First-principles data

Ti4Ru5Ge (titanium ruthenium germanide) in P4/mmm, No. 123, (101) surface plane, 11.9 Å film by HSE06 => workfunction 3.54 eV
Mg-Pd-Zn compound Mg3PdZn, slab cut parallel to the (110) plane, about 9 Å thick (on the ordered crystal's own axes), with Al for the outermost Mg by HSE06 => workfunction 3.90 eV
SnPb4S3Se2 in Imm2, No. 44, substitutional Ge on the Pb site (Ge_Pb) (site 4 of 4), 1 in 12 by HSE06 => energy of substitution 1.01 eV
ZrTiNbN3 (zirconium titanium niobium nitride) in I4mm, No. 107, (110) surface plane, 4.4 Å film by r2SCAN => density of states within about 0.2 eV of the Fermi energy 0.533 states/eV per atom
CsHgInCl6 (cesium mercury indium chloride) in P312, No. 149 by HISS => electron effective mass 0.67 m0
Fr2HCl in R-3m, No. 166 by PBEsol => G_Hill 6.33 GPa, Hill-averaged Young's modulus 15.90 GPa, second-order elastic constant C11 17.66 GPa, second-order elastic constant C12 5.73 GPa, second-order elastic constant C13 8.33 GPa
NbRuRhAl, (110) film, about 8 Å thick by LDA => workfunction 4.67 eV
Ti2Si3C5 in I-4m2, No. 119, substitutional Ge on the C site (Ge_C) (next to 2 Si and 2 Ti), 1 in 25 by r2SCAN => calculated width of the largest electronic gap close to E_F 0.631 eV, calculated occupied-unoccupied gap 0.631 eV
Fe-Co-Pt-Ni compound Fe6CoPt2Ni in P4mm, No. 99, (110) surface plane, 7.7 Å film by HSEsol => density of states within about 0.2 eV of the Fermi energy 0.253 states/eV per atom, spin polarisation of the electronic states near the Fermi level -22.83 %, maximum atom-resolved spin moment 3.571 Bohr magnetons
Hf-Ni-Zn-Al compound Hf2Ni4ZnAl in P-3m1, No. 164, (10-10) surface plane, 7.0 Å film by r2SCAN => γ_surf 2.59 J/m²
Pd-Ni-Zn compound PdNiZn5 in P4/mmm, No. 123, substitutional Au on the Zn site (Au_Zn) (14-fold site), 1 in 20 by PBEsol => density of states within about 0.4 eV of the Fermi energy 0.364 states/eV per atom
BaPd2Ge (barium palladium germanide) in P63/mmc, No. 194, neutral Pd vacancy defect (Vac_Pd), 32-atom cell, from the pure elements by LDA (remark: doubtful: it includes the strain energy of another functional's geometry) => formation enthalpy 1.12 eV